First-principles data

Cd5S2Se2Te in I-4m2, +0.75% biaxial strain in the (100) plane / Stillinger-Weber (force field) / energy relative to the unstrained cell 1.014 meV/atom / mean in-plane stress, positive in tension 0.777 GPa
monoclinic ordered BiSbSe<sub>1.5</sub>Te<sub>1.5</sub> in Cm, [001]–[010] shear strain: +2.25% / PBE+D4 / energy relative to the unstrained cell 1.403 meV/atom / shear stress 0.652 GPa
NaCl-type sodium hydride, under uniaxial strain of -2.4% in the [001] direction / LDA / energy relative to the unstrained cell 1.306 meV/atom / uniaxial stress, positive in tension -1.399 GPa
monoclinic Bi1 Sb1 Se1 Te2 in P2<sub>1</sub>/m, +2.4% [100] uniaxial strain, lateral dimensions fixed / PBE+D3(BJ) / energy relative to the unstrained cell 4.202 meV/atom / uniaxial stress, positive in tension 1.794 GPa
orthorhombic Mo1 Nb1 W2 in Imm2, [001]–[100] shear strain: +1.8% / PET-OMAD-S (machine-learned potential) / energy relative to the unstrained cell 1.367 meV/atom / shear stress 1.535 GPa
orthorhombic ordered Ti<sub>0.5</sub>Hf<sub>0.5</sub>O<sub>2</sub> in Cmmm, ε<sub>biax</sub> = +1.6% in the (001) plane / SevenNet-l3i5 (machine-learned potential) / energy relative to the unstrained cell 6.084 meV/atom / mean in-plane stress, positive in tension 5.086 GPa
tetragonal ordered Hf<sub>0.5</sub>Zr<sub>0.5</sub>O<sub>2</sub> in P-4m2, [001]–[110] shear strain: +4.5% / PBEsol / energy relative to the unstrained cell 2.126 meV/atom / shear stress 1.410 GPa
WTiV2O8 in P2/m, +1.5% uniaxial strain along [001] / MACE-MPA-0 (machine-learned potential) / energy relative to the unstrained cell 0.974 meV/atom / uniaxial stress, positive in tension 1.896 GPa
tetragonal Cl6 Cs2 Sb1 in I4<sub>1</sub>/amd, -4.5% biaxial (100) strain at constant perpendicular cell length / MACE-MPA-0 (machine-learned potential) / energy relative to the unstrained cell 7.856 meV/atom / mean in-plane stress, positive in tension -0.878 GPa
delta1-molybdenum mononitride, ε<sub>biax</sub> = +1.6% in the (0001) plane / PET-MAD-S 1.6 (machine-learned potential) / energy relative to the unstrained cell 7.702 meV/atom / mean in-plane stress, positive in tension 7.569 GPa
orthorhombic O9 Sn1 Sr3 Ti2 in Cmmm, ε<sub>biax</sub> = +2.4% in the (001) plane / MACE-MPA-0 (machine-learned potential) / energy relative to the unstrained cell 14.02 meV/atom / mean in-plane stress, positive in tension 6.923 GPa
Bi2IBr in Cm, +3% shear strain between [100] and [010] / PET-MAD-S 1.6+D3(BJ) (machine-learned potential) / energy relative to the unstrained cell 1.222 meV/atom / shear stress 0.343 GPa
orthorhombic Ba2 O9 Sr1 Ti3 in Pmm2, [100]–[001] shear strain: +3% / SevenNet-0 (machine-learned potential) (remark: doubtful: the cells may differ in a second way, such as a distortion that only some of them made, so their differences needn't come from the stated change) / energy relative to the unstrained cell 2.511 meV/atom / shear stress 2.245 GPa
trigonal ordered Ga<sub>0.75</sub>Al<sub>0.25</sub>As<sub>0.75</sub>Sb<sub>0.25</sub> in P3m1, +2.4% biaxial (10-10) strain at constant perpendicular cell length / PBEsol / energy relative to the unstrained cell 11.96 meV/atom / mean in-plane stress, positive in tension 3.276 GPa
rhombohedral As2 Mg1 Sn1 in R3m, +1.5% [11-20] uniaxial strain, lateral dimensions fixed / PET-MAD-S 1.6 (machine-learned potential) / energy relative to the unstrained cell 1.644 meV/atom / uniaxial stress, positive in tension 1.240 GPa
monoclinic As2 Ga3 P1 in Cm, under uniaxial strain of -2% in the [010] direction / MACE-MPA-0 (machine-learned potential) / energy relative to the unstrained cell 3.033 meV/atom / uniaxial stress, positive in tension -2.147 GPa
tetragonal ordered Zn<sub>0.5</sub>Hg<sub>0.5</sub>I<sub>2</sub> in P-4m2, -2.4% [100] uniaxial strain, lateral dimensions fixed / LDA / energy relative to the unstrained cell 2.853 meV/atom / uniaxial stress, positive in tension -1.104 GPa
orthorhombic ordered Zr<sub>0.5</sub>Ti<sub>0.5</sub>O<sub>2</sub> in Cmmm, [100]–[010] shear strain: +3% / PBEsol / energy relative to the unstrained cell 1.323 meV/atom / shear stress 1.235 GPa
HfTa2ZrSi4 in Pmm2, +3% biaxial strain in the (001) plane / SevenNet-l3i5 (machine-learned potential) (remark: doubtful: it relaxed to a cell whose proportions differ from the given one's by over 8%) / energy relative to the unstrained cell 15.72 meV/atom / mean in-plane stress, positive in tension 4.752 GPa
orthorhombic Ca<sub>2</sub>SnO<sub>4</sub> (dicalcium stannate) in Pbam, under uniaxial strain of -1% in the [001] direction / rigid-ion Morse (force field) / energy relative to the unstrained cell 0.829 meV/atom / uniaxial stress, positive in tension -2.027 GPa
α-calcium difluoride, ε<sub>biax</sub> = -1% in the (001) plane / r2SCAN (remark: doubtful: it includes the strain energy of another functional's geometry) / energy relative to the unstrained cell 2.063 meV/atom
trigonal ordered Si<sub>0.5</sub>Ge<sub>0.5</sub> in P-3m1, under uniaxial strain of -3% in the [0001] direction / PBEsol / energy relative to the unstrained cell 10.70 meV/atom / uniaxial stress, positive in tension -5.289 GPa
tetragonal ordered Zr<sub>0.25</sub>Ti<sub>0.75</sub>O<sub>2</sub> in P-4m2, ε<sub>biax</sub> = -1.2% in the (110) plane / PBE / energy relative to the unstrained cell 2.429 meV/atom / mean in-plane stress, positive in tension -2.424 GPa
WN2 in Fd-3m, +4.5% uniaxial strain along [001] / PET-MAD-S 1.6 (machine-learned potential) / energy relative to the unstrained cell 6.833 meV/atom / uniaxial stress, positive in tension 1.945 GPa
tetragonal Ba2 O6 Sn1 Ti1 in P4/mmm, ε<sub>biax</sub> = -2% in the (110) plane / MACE-MPA-0 (machine-learned potential) / energy relative to the unstrained cell 10.35 meV/atom / mean in-plane stress, positive in tension -6.277 GPa
rhombohedral In1 N4 Sc2 Y1 in R3m, ε<sub>biax</sub> = -1.2% in the (0001) plane / MACE-MPA-0+D3(BJ) (machine-learned potential) / energy relative to the unstrained cell 4.816 meV/atom / mean in-plane stress, positive in tension -5.307 GPa
21R-SiC in R3m, +1% uniaxial strain along [0001], other dimensions held / PBEsol / energy relative to the unstrained cell 1.709 meV/atom / uniaxial stress, positive in tension 5.339 GPa
tetragonal ordered BaZr<sub>0.5</sub>Ti<sub>0.5</sub>O<sub>3</sub> in P4/mmm, [001]–[100] shear strain: +2.25% / rigid-ion Morse (force field) / energy relative to the unstrained cell 2.202 meV/atom / shear stress 2.279 GPa
SnGeSe4 in I-4, +0.75% biaxial strain in the (001) plane / PET-OMat-S+D3(BJ) (machine-learned potential) (remark: doubtful: it relaxed to a cell whose proportions differ from the given one's by over 8%) / energy relative to the unstrained cell 0.158 meV/atom / mean in-plane stress, positive in tension 0.117 GPa
hexagonal C2 Hf1 Si1 in P6<sub>3</sub>mc, ε<sub>biax</sub> = +0.5% in the (0001) plane / PBE / energy relative to the unstrained cell 0.677 meV/atom / mean in-plane stress, positive in tension 1.603 GPa
monoclinic In1 La2 O6 Sc1 in P2<sub>1</sub>/c, +2.4% biaxial (001) strain at constant perpendicular cell length / MACE-MPA-0 (machine-learned potential) / energy relative to the unstrained cell 16.68 meV/atom / mean in-plane stress, positive in tension 7.502 GPa
monoclinic Al1 Ga4 In1 Sb6 in Cm, +3% biaxial (001) strain at constant perpendicular cell length / LDA / energy relative to the unstrained cell 18.81 meV/atom / mean in-plane stress, positive in tension 3.282 GPa